With LDA, we obtain for perovskite SrTiO3 with 1 Zr for Ti in 4 formula units ((110) film at 0% biaxial strain, space group P1, pseudocubic axes a ≤ b, single domain at 0 K and fixed strain) (remark: the same calculation in r2SCAN+rVV10 missed its lab check; a very soft mode makes the permittivity uncertain normal to the film; for one orientation of the dopants; the cell is polar, so this may be a frozen ferroelectric's response; omits the quantum motion that keeps real SrTiO3 non-polar) a lowest principal static permittivity of 64.2, a middle principal static permittivity of 118 and a highest principal static permittivity of 136.
Calculations on Ba-substituted perovskite SrTiO3 (3 Ba on Sr sites per 4 formula units) (lowest arrangement found, (001) film at +2% biaxial strain, space group Pmm2, pseudocubic axes a ≤ b, single domain at 0 K and fixed strain) with LDA (remark: the same calculation in r2SCAN+rVV10 missed its lab check; for one orientation of the dopants; the cell is polar, so this may be a frozen ferroelectric's response; omits the quantum motion that keeps real SrTiO3 non-polar) yield a lowest principal static permittivity of 30.8, a middle principal static permittivity of 58.0 and a highest principal static permittivity of 98.8.
Calculations on Sr4Ti3O10:La,Al (RP structure, 2 La_Sr and 2 Al_Ti per 2 f.u.) (lowest arrangement found, stress-free, space group C2, the ideal Ruddlesden-Popper cell's axes a ≤ b, single domain at 0 K and fixed strain) with r²SCAN+rVV10 with PBEsol's Born charges and ε∞ (remark: this method missed its lab check; functionals disagree on whether it's polar) yield a lowest principal static permittivity of 23.8, a middle principal static permittivity of 50.1 and a highest principal static permittivity of 50.3.
Calculations on anatase TiO2:Sc,Ta (2 Sc and 2 Ta at Ti sites, 8-formula-unit cell) (lowest-energy configuration found, relaxed to zero stress, space group P-1, parent anatase axes with a ≤ b, single domain at 0 K and constant strain) with r²SCAN+rVV10 with PBEsol's Born charges and ε∞ (remark: this method missed its lab check) yield a lowest principal static permittivity of 17.1, a middle principal static permittivity of 50.5 and a highest principal static permittivity of 56.6.
With LDA, we obtain for rutile TiO2 with 2 Al for Ti and 2 Cl for O in 8 formula units (lowest arrangement found, stress-free, space group Cm, the ideal rutile cell's axes a ≤ b, single domain at 0 K and fixed strain) (remark: the same calculation in r2SCAN+rVV10 missed its lab check; the cell is polar, so this may be a frozen ferroelectric's response; undoped rutile TiO2 comes out much too soft) a lowest principal static permittivity of 19.0, a middle principal static permittivity of 34.1 and a highest principal static permittivity of 43.2.
With LDA, we obtain for rutile-phase TiO2 ((101) film at +3% biaxial strain, space group P1, the ideal rutile cell's axes, single domain at 0 K and fixed strain) (remark: the same calculation in r2SCAN+rVV10 missed its lab check; undoped rutile TiO2 comes out much too soft) a lowest principal static permittivity of 119, a middle principal static permittivity of 174 and a highest principal static permittivity of 570.
Calculations on Sr3Zr2O7 in the Ruddlesden-Popper structure (stress-free, space group Cmc21, the ideal Ruddlesden-Popper cell's axes a ≤ b, single domain at 0 K and fixed strain) with r²SCAN+rVV10 with PBEsol's Born charges and ε∞ (remark: not checked against measurements) yield a lowest principal static permittivity of 18.2, a middle principal static permittivity of 26.9 and a highest principal static permittivity of 35.1.
With LDA, we obtain for N-substituted TiO2 (rutile phase, 2 N replacing O, 1 O vacancy, 16 f.u. cell) (lowest-energy configuration found, relaxed at zero stress, space group Cm, ideal rutile axes a ≤ b, single domain, clamped, 0 K) (remark: the same calculation in r2SCAN+rVV10 missed its lab check; the cell is polar, so this may be a frozen ferroelectric's response; undoped rutile TiO2 comes out much too soft) a lowest principal static permittivity of 110, a middle principal static permittivity of 194 and a highest principal static permittivity of 369.
With PBEsol, we obtain for (Be, W) co-doped rutile TiO2 with 1 Be and 1 W on Ti sites in 8 formula units (lowest-energy arrangement identified, unstressed, P1, a ≤ b in the ideal rutile setting, single-domain constant-strain response at 0 K) (remark: the same calculation in r2SCAN+rVV10 missed its lab check; the rutile cell is partly reconstructed; the cell is polar, so this may be a frozen ferroelectric's response; undoped rutile TiO2 comes out much too soft) a lowest principal static permittivity of 46.2, a middle principal static permittivity of 61.0 and a highest principal static permittivity of 77.4.
With PBEsol, we obtain for (B, F) co-doped rutile TiO2 with 1 B replacing Ti and 1 F replacing O in 8 formula units (lowest-energy arrangement identified, unstressed, P1, a ≤ b in the ideal rutile setting, single-domain constant-strain response at 0 K) (remark: the same calculation in r2SCAN+rVV10 missed its lab check; the cell is polar, so this may be a frozen ferroelectric's response; undoped rutile TiO2 comes out much too soft) a lowest principal static permittivity of 63.2, a middle principal static permittivity of 78.5 and a highest principal static permittivity of 128.
With LDA, we obtain for a superlattice of alternating rutile TiO2 and SnO2 layers in the (001) orientation (5 and 1 cation planes in turn, stress-free, space group Cmcm, the ideal rutile cell's axes a ≤ b, single domain at 0 K and fixed strain) (remark: the same calculation in r2SCAN+rVV10 missed its lab check; the rutile cell can't hold a distortion that may lower it; undoped rutile TiO2 comes out much too soft) a lowest principal static permittivity of 181, a middle principal static permittivity of 218 and a highest principal static permittivity of 277.
Calculations on (Ga, Ta) co-doped rutile TiO2 with 3 Ga and 3 Ta on Ti sites in 8 formula units (one quasi-random cell, stress-free, space group Imm2, the ideal rutile cell's axes a ≤ b, single domain at 0 K and fixed strain) with r²SCAN+rVV10 with PBEsol's Born charges and ε∞ (remark: this method missed its lab check; undoped rutile TiO2 comes out much too soft) yield a lowest principal static permittivity of 31.3, a middle principal static permittivity of 45.9 and a highest principal static permittivity of 62.1.
With r²SCAN+rVV10 with PBEsol's Born charges and ε∞, we obtain for SrTiO3 (perovskite, 8 f.u.) with 1 In-for-Ti and 1 Ta-for-Ti substitutions (lowest-energy configuration found, zero stress, space group P1, pseudocubic axes a ≤ b ≤ c, single-domain response at 0 K and constant strain) (remark: this method missed its lab check; a very soft mode makes the permittivity uncertain along one axis; functionals give different space groups; the cell is polar, so this may be a frozen ferroelectric's response; omits the quantum motion that keeps real SrTiO3 non-polar) a lowest principal static permittivity of 58.3, a middle principal static permittivity of 180 and a highest principal static permittivity of 281.
Calculations on rutile-type TiO2 with 4 Zr substituted for Ti per 8 formula units (monodomain at 0 K under constant strain, modeled by a single stress-free quasirandom cell in Cm, axes of the ideal rutile parent with a ≤ b) with r²SCAN+rVV10 with PBEsol's Born charges and ε∞ (remark: this method missed its lab check; the cell is polar, so this may be a frozen ferroelectric's response; its symmetry isn't settled; undoped rutile TiO2 comes out much too soft) yield a lowest principal static permittivity of 44.4, a middle principal static permittivity of 133 and a lower bound on the highest principal static permittivity of 920.
With PBEsol, we obtain for rutile TiO2 with 5 Zr for Ti in 8 formula units (one quasi-random cell, stress-free, space group Imm2, the ideal rutile cell's axes a ≤ b, single domain at 0 K and fixed strain) (remark: the same calculation in r2SCAN+rVV10 missed its lab check; the cell is polar, so this may be a frozen ferroelectric's response; undoped rutile TiO2 comes out much too soft) a lowest principal static permittivity of 33.6, a middle principal static permittivity of 59.7 and a highest principal static permittivity of 61.0.
Calculations on Be-doped rock-salt MgO (1 Be replacing Mg in 16 formula units) ((001) film at +1% biaxial strain, space group Cm, pseudocubic axes a ≤ b, single domain at 0 K and fixed strain) with LDA (remark: the same calculation in r2SCAN+rVV10 missed its lab check; r2SCAN+rVV10 misses the rise in permittivity seen in real (Be,Mg)O films) yield a lowest principal static permittivity of 9.22, a middle principal static permittivity of 10.5 and a highest principal static permittivity of 11.0.